Computed values

formula	symmetry	case	method	remark	result
tetragonal strontium manganese iron oxide Sr2MnFeO6	No. 123	-	PBEsol	-	volume 11 Å³/atom
monoclinic molybdenum rhenium selenide MoReSe4	No. 8	-2.4% uniaxial strain along [100]	rev-vdW-DF2	-	longest distance from Re to its first shell of neighbours 2.546 Å; mean transverse strain 0.361 %
monoclinic IrNiGeSi	No. 6	-	SevenNet-0 (machine-learned potential)	doubtful: it relaxed to a cell whose proportions differ from the given one's by over 8%	shear modulus (Hill average) 38.89 GPa; Young's modulus (Hill average) 108.5 GPa; Poisson's ratio (Hill average) 0.396; longitudinal speed of sound in a polycrystal 4.646 km/s; transverse speed of sound in a polycrystal 1.931 km/s; elastic Debye temperature 269.9 K
Mg2HgZnS4	P4mm	-	PET-OMAD-S (machine-learned potential)	doubtful: it relaxed to a cell whose proportions differ from the given one's by over 8%	formation energy -0.9 eV/atom
trigonal Zn2SeS	No. 156	-1% uniaxial strain along [11-20]	PBEsol	-	static dielectric constant 9
Ti5SiN8	F-43m	+2% biaxial strain in the (001) plane, other dimensions held	r2SCAN	-	mean distance to the nearest neighbour 1.931 Å; shortest distance from Ti to its first shell of neighbours 1.951 Å; longest distance from Ti to its first shell of neighbours 2.137 Å
BN	-	isolated sheet	PBE	-	ionization potential 5.8 eV
monoclinic ZrTiGe2Si2	No. 3	-1% biaxial strain in the (001) plane	r2SCAN	-	longest distance from Zr to its first shell of neighbours 3.354 Å; strain normal to the (001) plane 0.394 %